DFT results

1. orthorhombic AlTaO₄ (aluminum tantalate) (#65): HSE06 hybrid DFT total magnetic moment per atom 0.00 μ_B/atom